Calculated properties

| formula | space group | system | method | remark | γ_surf [J/m2] |
|---|---|---|---|---|---|
| monoclinic Hf2 Te3 | P2_1/m | (100)-oriented surface, 13.9 Å thick film | r²SCAN | - | 0.56 |
| trigonal Pd2 Pt3 Zn4 | P-3m1 | (11-20)-oriented surface, 8.5 Å thick film | BLYP | doubtful: it includes the strain energy of another functional's geometry | 0.91 |